Task: estimate the GGA-PBEsol result for neutral V_Cu in YPd₈Cu₄ in C2/m (26-atom cell).
Answer: density of states N(E) averaged over approximately E_F ± 0.4 eV 0.926 states/eV per atom

Q: What does HSE give for the Ti₃Nb₂ (001) surface in I4/mmm (21.8 Å film)?
A: The theoretical band gap is 0.00 eV.

Task: estimate the vdW-DF-cx result for Y₃Sc₂InN₆ in Cmmm.
Answer: theoretical band gap 0.41 eV

Task: estimate the BEEF-vdW result for Cd substituting for Pt in L12 Fe3Pt in Pm-3m (1 in 8) (remark: doubtful: it includes the strain energy of another functional's geometry).
Answer: substitution energy E_sub 1.61 eV